Mg grain boundary diffusion along the Σ9 (221)[1-10] symmetric tilt boundary in fcc Rh was studied in PBEsol (remark: the same calculation in r2SCAN missed its lab check), where its activation energy including any defect formation (along [1-10]) equals 2.14 eV, its activation energy including any defect formation (along [11-4]) equals 2.69 eV, its activation energy in the easiest direction minus the bulk's equals -1.78 eV and its activation energy in the easiest direction minus the bulk's, plus the segregation energy equals -1.95 eV.
boundary diffusion of Ta in hcp Ru along the (10-13)[1-210] symmetric tilt boundary was studied in r2SCAN (remark: this method missed its lab check), where its activation energy including any defect formation (along [1-210]) equals 3.45 eV, its activation energy including any defect formation (along [30-3-2]) equals 5.04 eV, its activation energy in the easiest direction minus the bulk's equals -1.64 eV and its activation energy in the easiest direction minus the bulk's, plus the segregation energy equals -2.22 eV.
carbon diffusion along the Σ11 (113)[1-10] symmetric tilt grain boundary in face-centered cubic iridium was studied in r2SCAN (remark: this method missed its lab check), where its activation energy including any defect formation (along [1-10]) equals 0.98 eV, its activation energy including any defect formation (along [33-2]) equals 1.10 eV, its activation energy in the easiest direction minus the bulk's equals -0.57 eV and its activation energy in the easiest direction minus the bulk's, plus the segregation energy equals -1.12 eV.
Cl diffusion along the Σ13 (510)[001] STGB in bcc Mo was studied in r2SCAN (remark: this method missed its lab check), where its activation energy including any defect formation (along [001]) equals 1.31 eV.
B diffusion along the Σ11 (113)[1-10] symmetric tilt grain boundary in fcc Cu was studied in r2SCAN (remark: this method missed its lab check), where its activation energy including any defect formation (along [1-10]) equals 1.70 eV, its activation energy including any defect formation (along [33-2]) equals 1.70 eV, its activation energy in the easiest direction minus the bulk's equals 0.74 eV and its activation energy in the easiest direction minus the bulk's, plus the segregation energy equals -0.45 eV.
B diffusion along the Σ13 (510)[001] STGB in bcc W was studied in PBEsol (remark: the same calculation in r2SCAN missed its lab check), where its activation energy including any defect formation (along [001]) equals 3.11 eV, its activation energy including any defect formation (along [1-50]) equals 4.37 eV, its activation energy in the easiest direction minus the bulk's equals 1.51 eV and its activation energy in the easiest direction minus the bulk's, plus the segregation energy equals -3.17 eV.